Calculated properties

Compound	Symmetry	Theory	Energy of mixing from MoMnIrSi and MoMnIrGe in the F-43m structure [meV/atom]	Poisson's ratio (Hill average)	Longitudinal speed of sound in a polycrystal [km/s]	Transverse speed of sound in a polycrystal [km/s]	Elastic Debye temperature [K]
orthorhombic Ir3Mn3Mo3Si2Ge	Imm2	DFT-PBEsol	0.607	0.317	5.790	2.996	421.8